Simulation summary

Calculations on CrCl3·6H2O (space group #167) with hybrid DFT (HSE06) yield a largest magnitude of the magnetisation integrated over one Cr-centred atomic sphere of 2.45 μB.
With hybrid DFT (HSE06), we obtain for TlPdF4 (space group #15) a largest magnitude of the magnetisation integrated over one Pd-centred atomic sphere of 0.61 μB.
With hybrid DFT (HSE06), we obtain for K4AuO4 (space group #87) a largest magnitude of the magnetisation integrated over one Au-centred atomic sphere of 0.27 μB and a largest magnitude of the magnetisation integrated over one O-centred atomic sphere of 0.15 μB.
Calculations on EuCr2(P2O7)2 (space group P-1) with hybrid DFT (HSE06) yield a largest magnitude of the magnetisation integrated over one Eu-centred atomic sphere of 6.79 μB and a largest magnitude of the magnetisation integrated over one Cr-centred atomic sphere of 2.45 μB.